- orthorhombic MnDy₂BaO₅ in Pnma, neutral vacant oxygen site, O-rich limit: r2SCAN+U ΔEf 6.37 eV
- triclinic RuZr₇Sr₈O₂₄ in P1̄: r2SCAN0 D_calc 5.62 g/cm³, energy relative to competing phases -2 meV atom⁻¹